Q: What does HSE06 give for Ge2Te5 (C2/m) (on the lattice of Sn2Te5)?
A: The calculated energy gap is 1.04 eV.